Calculations on orthorhombic MgCrTiS4 in Imma with DFT-r2SCAN (remark: has imaginary modes; may be too low, without LO-TO splitting) yield an ω_max of 398 1/cm.